Sb2Se2S in R-3m, scheme: MBD-FI, parts: layers / HSE06 without dispersion (on r2SCAN+rVV10's structures) / exfoliation energy E_exf at the HSE06 level with no vdW term -1.0 meV/Å²